Calculated properties

CaI2(0001) (P-3m1)/AlAs(110) (F-43m) was studied in r2SCAN+rVV10 with HSE06 band edges, where its valence band offset ΔE_v (positive if lower in AlAs) equals -1.31 eV and its conduction band offset ΔE_c (positive if lower in AlAs) equals 0.99 eV.